DFT results

Compound	Case	Functional	Remark	Computed band-gap energy (counting any defect levels) [eV]
zinc blende Al0.67Sc0.33N with Y on 12.5% of the cation sites	stress-free, one quasi-random Al26Sc16Y6N48 cell	HSE06 on r²SCAN+rVV10 geometries	this method missed its lab check	3.59